Computed values

At the r²SCAN+rVV10 level, Cs3BAs2 (C2/c) shows an E_f of -0.56 eV atom⁻¹.

At the DFT-HSE06 level, NaGdTi2O6 (Pmn21, No. 31) shows an E_f of -3.14 eV atom⁻¹.

According to r²SCAN+rVV10, NiNb3S6 (P6322, No. 182) has an E_f of -1.22 eV atom⁻¹.

According to r²SCAN+rVV10, YBiO3 (R3c, No. 161) has an E_f of -2.59 eV atom⁻¹.

At the DFT-r2SCAN level, Fe5Rh3 (Im-3m) shows an E_f of -0.21 eV atom⁻¹.

According to DFT-r2SCAN, LaZn3Al (I4mm, No. 107) has an E_f of -0.42 eV atom⁻¹.

At the r²SCANh level, Zn3N2 (Ia-3, No. 206) shows an E_f of -0.04 eV atom⁻¹. Experiment gives Zn3N2 (Ia-3) a formation enthalpy of -22.2 kJ/mol (cubic D5_3 type, 298 K).

According to DFT-r2SCAN, HoTa2N4 (Cmcm) has an E_f of -1.59 eV atom⁻¹.

At the DFT-r2SCAN level, Y2Rh12Ge7 (P-6) shows an E_f of -0.75 eV atom⁻¹.

According to DFT-r2SCAN, GdScSi (I4/mmm, No. 139) has an E_f of -0.73 eV atom⁻¹.

According to r²SCAN+U, NbV2O6 (P1) has an E_f of -2.64 eV atom⁻¹.

According to DFT-r2SCAN, NbFe4Au (F-43m, No. 216) has an E_f of -0.03 eV atom⁻¹.